With PET-MAD-S 1.6 (machine-learned potential), we obtain for SnHgAg₂S₂Te₂ (Fmm2) a V/N of 29.1 Å^3/atom. With HSE06+BSE, we obtain for AlAg₂NaF₆ (Fm3̄m) (at 4.5 GPa) a ground-state direct-exciton binding energy of 1.982 eV and an index of refraction at 589 nm (excitons included) of 1.592.